Computed values

Q: What does AM05 give for Cd6ZnSe7 (R3m)?
A: The harmonic average of the effective mass of holes over crystal directions is 0.186 m_e.

Q: What does r²SCAN give for BeMgSnSiP₄ (I4̄, No. 82)?
A: The harmonic average of the effective mass of holes over crystal directions is 0.328 m_e.

Q: What does PBEsol give for KTlPdCl₃Br (Pm, No. 6)?
A: The harmonic average of the effective mass of holes over crystal directions is 1.311 m_e, the G_H is 7.94 GPa, the E_VRH is 20.26 GPa, the ω_max(Γ) of the simulation cell is 330.7 1/cm, the mixing enthalpy with respect to Amm2 Tl₂PdCl₃Br and Amm2 K₂PdCl₃Br is 0.944 meV per atom and the Poisson's ratio (Hill) is 0.276.

Task: estimate the LDA result for TeSO₆ (R3̄, No. 148).
Answer: harmonic average of the effective mass of holes over crystal directions 2.199 m_e, G_H 149.6 GPa, E_VRH 337.5 GPa, C11 305.1 GPa and C12 -7.56 GPa

Task: estimate the LDA result for Sr₂BN₂I (R3̄m, No. 166) (remark: doubtful).
Answer: harmonic average of the effective mass of holes over crystal directions 3.242 m_e

Q: What does r²SCAN give for KZrO₃ (C2/m, No. 12) (remark: doubtful: two programs disagree under PBEsol)?
A: The harmonic average of the effective mass of holes over crystal directions is 3.079 m_e.

Task: estimate the TASK result for GeSn₂S₂Se₄ (P3m1, No. 156).
Answer: harmonic average of the effective mass of holes over crystal directions 0.590 m_e

Q: What does BEEF-vdW give for MgCd₂HgTe₄ (Pm, No. 6)?
A: The harmonic average of the effective mass of holes over crystal directions is 0.137 m_e, the G_H is 11.96 GPa, the E_VRH is 31.86 GPa, the Poisson's ratio (Hill) is 0.332 and the v_L (polycrystal) is 2.968 km s⁻¹.

Q: What does PBEsol give for BeCdZn₂Te₄ (R3m, No. 160)?
A: The harmonic average of the effective mass of holes over crystal directions is 0.256 m_e, the G_H is 22.28 GPa, the E_VRH is 58.05 GPa, the C11 is 80.12 GPa and the C12 is 32.14 GPa.

Q: What does r²SCAN give for AlGeO3 (P-31m)?
A: The harmonic average of the effective mass of holes over crystal directions is 0.688 m_e.

Q: What does r²SCAN give for BaBeGeO4 (Cm) (remark: doubtful)?
A: The harmonic average of the effective mass of holes over crystal directions is 2.156 m_e.

Q: What does PBEsol give for RbCsHgTe (F-43m)?
A: The harmonic average of the effective mass of holes over crystal directions is 0.856 m_e, the G_H is 7.46 GPa, the E_VRH is 19.10 GPa, the C11 is 20.20 GPa and the C12 is 11.65 GPa.

Task: estimate the r2SCAN+D3(BJ) result for KAl₂NbO₆ (C2/m, No. 12) (remark: doubtful).
Answer: harmonic average of the effective mass of holes over crystal directions 1.634 m_e

Q: What does HSE12s+SOC give for Cs2KNaOAt2 (Immm) (remark: doubtful)?
A: The harmonic average of the effective mass of holes over crystal directions is 1.993 m_e.

Task: estimate the PBEsol result for Rb2Cs2ThO4 (C2/m) (remark: doubtful).
Answer: harmonic average of the effective mass of holes over crystal directions 2.244 m_e

Task: estimate the r2SCAN+SOC result for InAl₄P₅ (R3m, No. 160).
Answer: harmonic average of the effective mass of holes over crystal directions 0.432 m_e

Task: estimate the r2SCAN+rVV10 result for Pb₂BiNbO₆ (R3, No. 146).
Answer: harmonic average of the effective mass of holes over crystal directions 0.660 m_e

Task: estimate the SCAN+rVV10 result for In₂TiF₆ (C2/m, No. 12).
Answer: harmonic average of the effective mass of holes over crystal directions 0.723 m_e

Task: estimate the PBEsol result for NbOBr₂I (C2/m, No. 12).
Answer: harmonic average of the effective mass of holes over crystal directions 1.453 m_e

Task: estimate the PBEsol result for CsLiCdS2 (P3m1).
Answer: harmonic average of the effective mass of holes over crystal directions 0.669 m_e, G_H 19.47 GPa, E_VRH 49.38 GPa, C11 59.69 GPa and C12 23.03 GPa

Task: estimate the r²SCAN result for K₂CdPbO₄ (I4̄2m, No. 121) (remark: doubtful).
Answer: harmonic average of the effective mass of holes over crystal directions 2.823 m_e

Q: What does PBEsol give for Cu₃VSe₃Te (R3m, No. 160)?
A: The harmonic average of the effective mass of holes over crystal directions is 0.468 m_e, the G_H is 23.43 GPa, the E_VRH is 58.92 GPa, the C11 is 68.16 GPa and the C12 is 23.16 GPa.

Task: estimate the r2SCAN+rVV10 result for LiScPb₂O₆ (R3, No. 146) (remark: doubtful).
Answer: harmonic average of the effective mass of holes over crystal directions 2.734 m_e

Task: estimate the mBEEF result for CsNaPdO2 (C2/m) (remark: doubtful).
Answer: harmonic average of the effective mass of holes over crystal directions 2.936 m_e